CsRb2OsO4 [I-4m2], 189Os Mössbauer spectrum by r²SCAN -> Os isomer shift relative to a ¹⁸⁹Ir source -3.01 mm/s
Sr$_3$Os$_2$O$_{10}$ [C2/m], 189Os Mössbauer spectroscopy by r²SCAN -> Os isomer shift relative to a ¹⁸⁹Ir source -2.05 mm/s
Ca$_3$OsO$_6$ [P2$_1$/c], 189Os Mössbauer spectroscopy by r²SCAN -> Os isomer shift relative to a ¹⁸⁹Ir source -1.03 mm/s
EuOs$_2$P$_2$ [I4/mmm], 189Os Mössbauer spectroscopy by r²SCAN -> Os isomer shift relative to a ¹⁸⁹Ir source 0.72 mm/s
OsBr$_6$Cl [C2/c], 189Os Mössbauer spectroscopy by r²SCAN+rVV10 -> Os isomer shift relative to a ¹⁸⁹Ir source 0.44 mm/s
Cs$_4$OsO$_6$ [R-3c], 189Os Mössbauer spectroscopy by r²SCAN -> Os isomer shift relative to a ¹⁸⁹Ir source -2.64 mm/s
Ba3Ru2OsO9 [R-3m], 189Os Mössbauer spectrum by r²SCAN -> Os isomer shift relative to a ¹⁸⁹Ir source -0.12 mm/s
KBaOsO4 [I4mm], 189Os Mössbauer spectrum by r²SCAN -> Os isomer shift relative to a ¹⁸⁹Ir source 0.27 mm/s
Na$_4$LiOsO$_6$ [C2/m], 189Os Mössbauer spectroscopy by r²SCAN -> Os isomer shift relative to a ¹⁸⁹Ir source -1.92 mm/s
La$_3$Os [Pnma], 189Os Mössbauer spectroscopy by r²SCAN -> Os isomer shift relative to a ¹⁸⁹Ir source -2.37 mm/s
Rb$_2$OsF$_6$ [P-3m1], 189Os Mössbauer spectroscopy by r²SCAN -> Os isomer shift relative to a ¹⁸⁹Ir source 1.45 mm/s
Sc$_6$OsO$_{12}$ [R-3], 189Os Mössbauer spectroscopy by r²SCAN -> Os isomer shift relative to a ¹⁸⁹Ir source -1.03 mm/s
K$_3$Os(SO$_2$)(CN)$_4$·H$_2$O [P-1], 189Os Mössbauer spectroscopy by r²SCAN+rVV10 -> Os isomer shift relative to a ¹⁸⁹Ir source 0.30 mm/s
(NO$_2$)OsF$_6$ [Cmmm], 189Os Mössbauer spectroscopy by r²SCAN+rVV10 -> Os isomer shift relative to a ¹⁸⁹Ir source 0.20 mm/s
UOs$_3$ [Pm-3m], 189Os Mössbauer spectroscopy by r²SCAN -> Os isomer shift relative to a ¹⁸⁹Ir source -1.05 mm/s
CoOs(NH3)6(SCN)6 [P-1], 189Os Mössbauer spectrum by r²SCAN+rVV10 -> Os isomer shift relative to a ¹⁸⁹Ir source 1.06 mm/s